First-principles data

At the PET-OMAD-S (machine-learned potential) level, GaAlB2As4 in Amm2 (remark: without LO-TO splitting) shows a top zone-centre optical mode of 596 cm^-1.

At the rev-vdW-DF2 level, CsVTe3 in No. 20 (at the lattice parameters of CsVSe3) shows a density of states within about 0.2 eV of the Fermi energy of 0.285 states/eV per atom.

According to r²SCAN, Li3BiS4 in No. 121 has an average volume per atom of 22.4 A^3/atom.

According to AM05, ordered Sn0.5Ge0.5 in No. 25 has a density of states within about 0.2 eV of the Fermi energy of 0.068 states/eV per atom.

According to r²SCAN, Cd4SnS4Te in No. 160 has a density of states within about 0.2 eV of the Fermi energy of 0.108 states/eV per atom.

According to GW (G0W0@PBEsol), KLiO in Cmce (+1.5% shear strain between [100] and [010]) has a calculated bandgap of 4.60 eV.

According to SCAN, VFeCoGa in F-43m (-1.6% biaxial strain in the (001) plane) has a magnetic moment per atom of 0.25 μB per atom.

At the HSE level, Fe3PtNi2 in Cmmm shows a density of states within about 0.2 eV of the Fermi energy of 0.387 states/eV per atom, a spin polarization P close to the Fermi level of -52.36 % and a maximum atom-resolved spin moment of 3.425 μ_B.

According to rVV10, Na3Sr3AsSb2 in No. 189 has a θD^el of 254.4 K.

At the PET-OMAD-S (machine-learned potential) level, Ba2PI in R3m shows an average volume per atom of 39.0 A^3/atom.

According to BEEF-vdW, CaCo2SiGa in No. 107 has an average volume per atom of 16.1 A^3/atom.

According to HSE, ordered Rb0.5Na0.5Br in No. 166 has a formation energy of -1.81 eV/atom.

According to PBE0-1/3, Mg5CdO6 in No. 187 (at the lattice parameters of Mg5ZnO6) has a lowest photon energy hν with α ≥ 10 μm⁻¹ of 6.615 eV, a R(589 nm) of 5.607 %, a refractive index at 589 nm of 1.621, an imaginary refractive index (589 nm) of 0.000, a refractive index at 193 nm of 1.786 and an imaginary refractive index (193 nm) of 0.125.

According to r²SCAN, CsRbMg2Sb2 in No. 99 (remark: without LO-TO splitting) has a top zone-centre optical mode of 259 cm^-1.

According to GGA-PBEsol, Rb2AgRhH6 in No. 164 has a c13 of 0.71 GPa, a c33 of 133.0 GPa, a c44 of 2.91 GPa and a polycrystalline Poisson's ratio ν (Hill average) of 0.294.

At the GGA-PBEsol level, ScAl2N3 in No. 119 (uniaxial ε_[100] = -2.25%, ε⊥ = 0) shows an energy difference ΔE with respect to the unstrained lattice of 6.492 meV/atom and an applied uniaxial stress (σ > 0 for tension) of -7.843 GPa.